Computed values

The reaction C2H5S* + H2 → EtSH + H* at a full inhibitor layer of ethanethiol (bound by EtSH → C2H5S* + ½ H2; 5.0 per nm²) on clean TiN(100) (1.78 nm² cell) was studied in RPBE//r²SCAN+rVV10 (remark: r2SCAN+rVV10 missed its lab check on layers' densities and losses; from a constrained structure, not a true saddle), where its activation barrier (from the adsorbed state) equals 0.70 eV and its transition-state energy (relative to the separated reactants) equals 1.10 eV.
Within transition-state theory on rev-vdW-DF2//r²SCAN+rVV10, the reaction Mo(PhEt)2 → Mo(PhEt)* + PhEt (Mo(PhEt)2 = bis(ethylbenzene)molybdenum) on α-cristobalite SiO2(101) with 4.9 single silanols per nm² (1.63 nm² cell, gas at 10 Pa) (remark: this method missed its lab check on sticking probabilities; a lower path may exist; the adsorbed product is no minimum; the products lie above the transition state) is found to have a log10 of the net rate per site in s⁻¹, ignoring competing reactions (150 °C) of -23.9, a log10 of the net rate per site in s⁻¹, ignoring competing reactions (250 °C) of -18.6, a log10 of the net rate per site in s⁻¹, ignoring competing reactions (350 °C) of -15.2 and a log10 of the net rate per site in s⁻¹, ignoring competing reactions (450 °C) of -13.0.
Within optB88-vdW//r²SCAN+rVV10, HfCl4 adsorbed on a full inhibitor layer of 1-hexyne (bound by BuCCH + OH* → C6H9* + H2O; 5.0 per nm²) on a-HfO₂ with an OH site density of 6.7 sites/nm² (1.19 nm² cell) (remark: not checked against measurements; one patch of a glass that a learned potential made) is found to have a molecular adsorption energy (negative if bound) of -0.63 eV.
The reaction C4H12NOSi* + H2 → C4H13NOSi + H* at a full inhibitor layer of bis(dimethylamino)dimethylsilane (bound by SiMe2(NMe2)2 + H* → SiC4H12N* + C2H7N; 2.0 per nm²) on amorphous MoO₃ surface bearing 4.1 OH groups per square nanometer, a model of the native oxide on Mo metal (1.46 nm² cell, gas at 10 Pa) was studied in transition-state theory on optB88-vdW//r²SCAN+rVV10 (remark: r2SCAN+rVV10 missed its lab check on layers' densities and losses; one patch of a glass that a learned potential made; with estimated vibrations), where its log10 of the rate constant of the reaction from the adsorbed state in s⁻¹ (250 °C) equals -7.9.
H2O adsorbed on a full inhibitor layer of pivalic acid (bound by tBuCOOH → C5H9O2* + ½ H2; 3.8 per nm²) on clean (0001) surface of ruthenium (1.57 nm² cell) was studied in RPBE//r²SCAN+rVV10 (remark: r2SCAN+rVV10 missed its lab check on layers' densities and losses), where its molecular adsorption energy (negative if bound) equals -0.20 eV.
Within transition-state theory on r²SCAN+rVV10, bis(ethylcyclopentadienyl)ruthenium adsorbed on a full inhibitor layer of aniline (bound by aniline → C6H6N* + H*; 2.7 per nm²) on bare amorphous Al₂O₃ surface (1.11 nm² cell) (remark: not checked against measurements; one patch of a glass that a learned potential made; with estimated vibrations) is found to have a Arrhenius activation energy of molecular desorption (250 °C) of 1.20 eV, a log10 of the prefactor of molecular desorption in s⁻¹ (250 °C) of 18.2, a log10 of the rate constant of molecular desorption in s⁻¹ (150 °C) of 4.0, a log10 of the rate constant of molecular desorption in s⁻¹ (250 °C) of 6.7 and a log10 of the rate constant of molecular desorption in s⁻¹ (350 °C) of 8.5.
Within transition-state theory on optB88-vdW//r²SCAN+rVV10, the reaction Hf(NEtMe)4 → Hf(NEtMe)3* + NEtMe* (Hf(NEtMe)4 = tetrakis(ethylmethylamido)hafnium) at a full inhibitor layer of butanethiol (bound by BuSH → C4H9S* + ½ H2; 6.1 per nm²) on bare W(110) (1.48 nm² cell, gas at 10 Pa) (remark: not checked against measurements; a surface atom is drawn up, over an unknown barrier; from a constrained structure, not a true saddle; the final products' energy is unknown; with estimated vibrations) is found to have a log10 of the net rate per site in s⁻¹, ignoring competing reactions (150 °C) of -122.5, a log10 of the net rate per site in s⁻¹, ignoring competing reactions (250 °C) of -100.5 and a log10 of the net rate per site in s⁻¹, ignoring competing reactions (350 °C) of -85.5.
Within optB88-vdW//r²SCAN+rVV10, the reaction O-H* + Ru(cymene)(chd) → O-Ru(chd)(cymene·H)* (Ru(cymene)(chd) = (1,3-cyclohexadiene)(p-cymene)ruthenium) on OH-covered wurtzite CoO(0001) (5.7 bridging OH/nm²) as a model for the native oxide on Co (1.40 nm² cell) (remark: r2SCAN+rVV10 missed its lab check on barriers; a lower path may exist; this method nearly closes the oxide's gap) is found to have an activation barrier (from the adsorbed state) of 1.64 eV and a transition-state energy (relative to the separated reactants) of 0.32 eV.
Within r²SCAN+rVV10, HfCl4 adsorbed on a full inhibitor layer of pinacolborane (bound by HBpin → BC6H12O2* + ½ H2; 2.7 per nm²) on bare Cu(111) (1.48 nm² cell) (remark: not checked against measurements) is found to have a molecular adsorption energy (negative if bound) of -0.35 eV.
Within r²SCAN+rVV10, H2 adsorbed on β-Si3N4(0001) with 6.0 OH and 6.0 NH per nm², carrying the product of O-H* + Mo(PhEt)2 → O-Mo(PhEt)(PhEt·H)* (1.50 nm² cell) (remark: not checked against measurements; the reference surface relaxed to a lower form; the slab has a lower form) is found to have a molecular adsorption energy (negative if bound) of -0.07 eV.